KInO2 (R-3m) was studied in r²SCAN, where its average volume per atom equals 14.6 Å^3/atom. Within PET-OMat-S (machine-learned potential), Ce₃Ge₂Pt₄Si₂ (Immm, no. 71) is found to have an average volume per atom of 19.8 Å^3/atom. Within r²SCAN, F₅InMg (C2/c, no. 15) is found to have an electron effective mass of 0.57 mₑ. Within AM05, Al₂CoFeIr₂Mn₂ (P4̄m2, no. 115) is found to have a theoretical energy band gap of 0.00 eV. BaGa (P1̄, no. 2) was studied in HISS, where its theoretical energy band gap equals 0.00 eV. F₂Mn₂OSe₂Sr₂ (I4/mmm, no. 139) (without spin polarization) was studied in PBEsol, where its unit-cell edge length a equals 3.921 Å, its lattice parameter c equals 17.81 Å, its calculated density equals 6.027 g/cm³ and its ⟨dNN⟩ equals 2.297 Å. Within rVV10, C₁₂H₁₀Br₂ZnN₂O₄ (P1̄, no. 2) is found to have a mh* (harmonic average over directions) of 0.994 mₑ, a Voigt–Reuss–Hill shear modulus of 6.31 GPa, an aggregate Young's modulus Y (VRH) of 16.97 GPa and a νH of 0.344. C2I4O2Pt2 (C2/c) (-2.25% biaxial strain in the (001) plane) was studied in r2SCAN+D3(BJ), where its unit-cell edge length a equals 10.43 Å, its cell parameter along the b axis equals 8.769 Å, its lattice parameter c equals 13.30 Å, its calculated density equals 5.576 g/cm³, its ⟨dNN⟩ equals 1.879 Å and its minimum first-shell distance around Pt equals 1.845 Å. Within PBEsol, MgO₄SnZn (Cm, no. 8) is found to have a median photon energy of the optical transitions of 8.482 eV. GaInS₂ (P3m1, no. 156) (fixed InGaSe₂ cell) was studied in HSE06+D3, where its ⟨dNN⟩ equals 2.476 Å and its ⟨d⟩ from the S site to its 3 NNs equals 2.476 Å. Within r²SCAN, Hg₃S₄Se₂Zn₃ (P3m1, no. 156) (+1.5% strain along [112̄0], no Poisson relaxation) is found to have an E(ε) − E(0) of 1.238 meV per atom and a uniaxial stress (+ tensile, − compressive) of 1.201 GPa. As₄Cd₂SiSn (C2, no. 5) was studied in SCAN, where its theoretical energy band gap equals 0.36 eV. Within HSE06, AsBiGa₂Sn₄ (Aem2, no. 39) (remark: doubtful: it includes the strain energy of another functional's geometry) is found to have a relative energy E_rel (reference: I4̄ ordering) of 12.83 meV per atom. KCaNb2O6 (Cmmm) was studied in GAM, where its DOS within ~0.2 eV of EF equals 0.201 states/eV per atom. Within r²SCAN, SrCaZr3O8 (Cm) is found to have a theoretical smallest direct gap of 4.553 eV. CuIn₂Ni₂ (P3m1, no. 156) was studied in PBEsol, where its heat of formation equals -0.07 eV/atom.